| crystal | symmetry | case | method | calculated E_gap [eV] |
|---|---|---|---|---|
| Nb3MoAs6 | Cm, no. 8 | 3 GPa | PBEsol | 0.00 |
| YZrNO2 | I2_12_12_1, no. 24 | 8 GPa | r2SCAN | 2.76 |
| In4PSb3 | I222, no. 23 | - | MS-B86bl | 0.00 |
| CaPbTi2O6 | Amm2, no. 38 | - | PBEsol | 2.32 |